DFT results

At the DFT (PBEsol) level, Ga4InP3NSb (space group #8) (remark: doubtful: the cell and its end members may not have kept one structure) shows a ΔE_mix vs. Imm2 InGa4P4Sb and Imm2 InGa4N4Sb of 73.80 meV/atom.